| crystal | space group | method | potassium 3p occupation number per atom | band center ε_3p − E_VBM of occupied K states [eV] | bromine 4p occupation number per atom | band center ε_4p − E_VBM of occupied Br states [eV] |
|---|---|---|---|---|---|---|
| rock salt potassium bromide | Fm-3m | r2SCAN+rVV10 | 6.0 | -11.42 | 5.8 | -0.50 |